Computed values

- gaseous POF3, name: phosphoryl fluoride: binary-encounter-Bethe (BEB) theory on G0W0 levels//ωB97X-D3(BJ) (remark: not checked against measurements) total cross section for ionization by electron impact at 15 eV 0.123 Å², total cross section for ionization by electron impact at 20 eV 0.837 Å², total cross section for ionization by electron impact at 30 eV 2.93 Å², total cross section for ionization by electron impact at 50 eV 5.36 Å², total cross section for ionization by electron impact at 70 eV 6.41 Å², total cross section for ionization by electron impact at 100 eV 6.91 Å²
- 4-atom Mn cluster on the bare GaN(10-10) surface, best structure from the search, no reaction with the substrate: r2SCAN+rVV10 (remark: this method missed its lab check; the intact adatom is only metastable; a much lower form may have been missed; the flat form isn't level) energy released per atom when isolated adatoms aggregate into the cluster (positive if exothermic) 0.25 eV, energy required to detach a single atom from the cluster onto the bare surface as an isolated adatom 0.72 eV